Within r2SCAN+rVV10, a free-standing (011) slab of polar orthorhombic (Pca21) ZrO2 with 8 cation layers (c as the polar axis, O exchanged for F on the negative surface and F⁻ adsorbed on the positive surface, 3 of each per 1×2 cell of area 76 Å²) (remark: not checked against measurements; it may have no barrier to the lower form; only metastable) is found to have a mean bond length of F bound to 1 cation (at the polarization's positive face) of 1.92 Å, a mean Bader charge of F bound to 1 cation (at the polarization's positive face) of -0.71 e, a mean bond length of fluorine with 2 cation neighbours on the positively polarised face of 2.19 Å, an average Bader charge of F_2c on the P+ surface of -0.79 e, a mean bond length of oxygen with 2 cation neighbours on the positively polarised face of 2.01 Å and an average Bader charge of O_2c on the P+ surface of -1.27 e.